First-principles data

Task: estimate the PBEsol result for CGe2Si5 [I-42m].
Answer: ΔHf 0.11 eV per atom

Task: estimate the r2SCAN result for CdSiO3 [Ibam].
Answer: ΔHf -2.25 eV per atom
When CdSiO3 (phase not stated) is measured, the formation enthalpy is -284.5 kcal/mol (298 K).

Task: estimate the OFR2 result for ScInAl2N4 [P2/m].
Answer: ΔHf -1.13 eV per atom

Q: What does r2SCAN give for Ga2Al2S2Te3Se [P1]?
A: The ΔHf is -0.70 eV per atom.

Task: estimate the optB88-vdW result for Ta6WPt [I4/mmm] (remark: doubtful: it includes the strain energy of another functional's geometry).
Answer: ΔHf -0.21 eV per atom

Q: What does rev-vdW-DF2 give for KAgN2S6 [R3m] (remark: doubtful: it relaxed to a cell whose proportions differ from the given one's by over 8%)?
A: The ΔHf is 0.18 eV per atom.

Q: What does AM05 give for TiRh2Ni [P4/mmm]?
A: The ΔHf is -0.58 eV per atom.

Q: What does r2SCAN+D3(BJ)-ATM give for Li2SiTe3 [Cc] (remark: doubtful: it includes the strain energy of another functional's geometry)?
A: The ΔHf is -0.63 eV per atom.